First-principles data

optB88-vdW predicts that the LaSi2NbO8(100) surface in #119 (thickness t = 10.3 Å) has an ionization potential of 7.06 eV. PBE+D3(BJ) predicts that the 2H-aluminum phosphide(10-10) surface (thickness t = 6.7 Å) has an ionization potential of 5.65 eV. LDA gives W3Mo in #65 (remark: doubtful) an average band velocity magnitude at E_F of 7.435 10⁵ m/s. PBEsol predicts that the AgCu(110) surface in #129 (thickness t = 7.9 Å) has a surface energy per unit area of 1.35 J/m². PBEsol gives the GeSc2Te4(100) surface in #119 (thickness t = 5.8 Å) an electron affinity χ of 4.28 eV. PBE predicts that rhombohedral bismuth in #166 (remark: doubtful) has a DOS within ~0.2 eV of E_F of 0.046 states/eV per atom. PBE predicts that AlGa2BN4 in Amm2 has a m_e* of 0.26 m₀. PBE+U predicts that a (0001)-oriented surface of ferric oxide (Fe2O3) in #167 (thickness t = 8.9 Å) (remark: doubtful: it includes the strain energy of another functional's geometry) has a surface energy per unit area of 1.13 J/m². In the lab, Fe2O3 (R-3c) shows a mean surface energy of 1.357 J/m². HSE06@PBE predicts that a 2D form of InGaSSe in #160 (thickness of 3 layers) has a theoretical band gap of 1.44 eV. PBEsol gives titanium orthosilicate (TiSiO4) in #65 (remark: doubtful) a lowest ω_opt(Γ) (< 0 if imaginary) of 91.66 1/cm, an ε_∞ (isotropic average) of 5.740 and a directionally averaged long-wavelength refractive index of 2.396. HSEsol predicts that a neutral sodium vacancy (9-fold site) in hexagonal sodium bismuthide in #194 (calculated in a cell of 24 atoms) (remark: doubtful: the step to a band edge, which was taken from another method's bands, may not hold here) has a theoretical highest occupied to lowest unoccupied eigenvalue gap of 0.000 eV. HSE06 gives a sheet of BaSnPCl in R3m (1 layer) (remark: doubtful) an ionization potential of 5.14 eV.